Simulation summary

Formula & Case & Functional & Remark & Result \\
\hline
methylated amorphous SiO$_{2}$ with 2.8 Si-CH$_{3}$/nm² and 1.4 OH/nm² (model of SiOCH) & reaction O-[C3H9Si]* + SiH2I2 → O-SiH2I* + [C3H9Si]I at a full inhibitor layer of (dimethylamino)trimethylsilane (bound by SiMe3(NMe2) + H* → SiC3H9* + C2H7N; 0.7 per nm²), surface cell area 1.45 nm², p = 10 Pa & transition-state theory on optB88-vdW//r2SCAN+rVV10 & not checked against measurements; one patch of a glass that a learned potential made; the slab may have a lower form; with estimated vibrations & base-10 logarithm of the unimolecular rate constant from the adsorbed state in s⁻¹ at 400 °C -5.1 \\
amorphous Si3N4 with 4.3 NH2 and 4.3 NH per nm² & reaction [C5H9O2]* + MoCl5 → Cl* + [C5H9O2]MoCl4 at a full inhibitor layer of pivalic acid (bound by tBuCOOH + NH2* → C5H9O2* + NH3; 3.4 per nm²), less one molecule per cell,, 1.16 nm² cell, gas at 10 Pa & transition-state theory on HSE06-D3(BJ)//r2SCAN+rVV10 & not checked against measurements; its edge-sharing tetrahedra may be unusually reactive; its electronic state is in doubt; one patch of a glass that a learned potential made; the slab has a lower form; with estimated vibrations & base-10 logarithm of the unimolecular rate constant from the adsorbed state in s⁻¹ at 400 °C -10.8 \\
amorphous HfO$_{2}$ surface bearing 6.7 OH groups per nm² & reaction Hf(NEtMe)4 → HfC12H32N4(H)* (in which the surface's O-H bond parts, with what it took from the surface in brackets; Hf(NEtMe)4 = tetrakis(ethylmethylamido)hafnium) at a full inhibitor layer of butanethiol (bound by BuSH + OH* → C4H9S* + H2O; 3.3 per nm²), less one molecule per cell,, surface cell area 1.19 nm², p = 10 Pa & transition-state theory on HSE06-D3(BJ)//r2SCAN+rVV10 & not checked against measurements; from a constrained structure, not a true saddle; one patch of a glass that a learned potential made; with estimated vibrations & base-10 logarithm of the unimolecular rate constant from the adsorbed state in s⁻¹ at 250 °C 8.2 \\
amorphous Al$_{2}$O$_{3}$ surface bearing 7.2 OH groups per nm² & reaction InCp → In* + C5H5* (InCp = (cyclopentadienyl)indium), surface cell area 1.11 nm², p = 10 Pa & transition-state theory on optB88-vdW//r2SCAN+rVV10 & r2SCAN+rVV10 missed its lab check on sticking probabilities; a higher saddle may lie on the way; one patch of a glass that a learned potential made; other bonds change too; the adsorbed molecule has a nearly broken bond; the slab has a lower form; with estimated vibrations & base-10 logarithm of the unimolecular rate constant from the adsorbed state in s⁻¹ at 250 °C 4.0 \\
bare W(110) & reaction Hf(MeCp)2Me(OMe) → Hf(MeCp)2(OMe)* + Me* (Hf(MeCp)2Me(OMe) = methoxo(methyl)bis(methylcyclopentadienyl)hafnium) at a full inhibitor layer of butylphosphonic acid (bound by BuPO3H2 → PC4H10O3* + ½ H2; 5.4 per nm²), less one molecule per cell,, 1.48 nm² cell, gas at 10 Pa & transition-state theory on rev-vdW-DF2//r2SCAN+rVV10 & not checked against measurements; from a constrained structure, not a true saddle; the inhibitors move aside, over an unknown barrier; the reference layer relaxed to a lower form; with estimated vibrations & base-10 logarithm of the unimolecular rate constant from the adsorbed state in s⁻¹ at 250 °C -53.7 \\
bare (100) face of TiN & reaction [C4H9S]* + Mo(MeCp)(CO)2(NO) → [C4H9S]Mo(MeCp)(CO)(NO)* + CO (Mo(MeCp)(CO)2(NO) = dicarbonyl(methylcyclopentadienyl)(nitrosyl)molybdenum) at a full inhibitor layer of butanethiol (bound by BuSH → C4H9S* + ½ H2; 5.6 per nm²), less one molecule per cell,, surface cell area 1.78 nm², p = 10 Pa & transition-state theory on rev-vdW-DF2//r2SCAN+rVV10 & not checked against measurements; an unconfirmed saddle; other bonds change too; the reference layer relaxed to a lower form; with estimated vibrations & base-10 logarithm of the unimolecular rate constant from the adsorbed state in s⁻¹ at 250 °C -13.1 \\
clean Mo(110) surface & reaction [C4H9S]* + Ru(EtCp)2 → EtCp* + [C4H9S]Ru(EtCp) (Ru(EtCp)2 = bis(ethylcyclopentadienyl)ruthenium) at a full inhibitor layer of butanethiol (bound by BuSH → C4H9S* + ½ H2; 5.9 per nm²), less one molecule per cell,, surface cell area 1.54 nm², p = 10 Pa & transition-state theory on rev-vdW-DF2//r2SCAN+rVV10 & not checked against measurements; a structure isn't fully relaxed; from a constrained structure, not a true saddle; with estimated vibrations & base-10 logarithm of the unimolecular rate constant from the adsorbed state in s⁻¹ at 250 °C -35.0 \\